Simulation summary

crystal & symmetry & theory & remark & result \\
\hline
LaF & P-3 & r²SCAN & - & calculated band gap 0.00 eV \\
Ca3Ru & R-3m, #166 & r²SCAN & - & density 2.54 g/cm³; energy above competing phases 64 meV/atom; cohesive energy 3.07 eV/atom; states at Fermi level 0.54 per eV per atom \\
Ni2HfO4 & Cmmm, #65 & r²SCAN+U & - & net moment 0.00 μB/atom \\
Ag2MoO5 & I41/a & r²SCAN+U & - & net moment 0.00 μB/atom \\
Cr5Te6 & P-31m, #162 & r²SCAN & - & density 6.30 g/cm³; energy above competing phases 11 meV/atom; cohesive energy 3.25 eV/atom; states at Fermi level 0.33 per eV per atom \\
Mn2CoNi2 & C2/m, #12 & r²SCAN & - & shear modulus 76 GPa; Young's modulus 195 GPa \\
Mg3RuO5 & Pmma, #51 & r²SCAN & - & volume 10.6 Å³/atom \\
Al6ON3 & P1, #1 & r²SCAN & the magnetic order is undecided & largest atomic moment 0.07 μB; magnetisation 0.09 T; size of the spin polarisation at Fermi level 14 % \\